{"formula": "monoclinic Pb3 S1 Se1 Te1", "sg": "No. 5", "xc": "BEEF-vdW", "remark": "doubtful: it includes the strain energy of another functional's geometry", "ΔH_mix relative to Pb₃SSe₂ (C2/m) and Pb₃STe₂ (C2/m) [meV per atom]": 9.824}